r2SCAN run on NaHg2 (P6/mmm) finished: field gradient Vzz (Na) = 0.53 ×10²¹ V/m², field gradient's asymmetry (Na) = 0.00, quadrupole coupling size (Na) = 1.35 MHz, highest NQR line (Na) = 0.673 MHz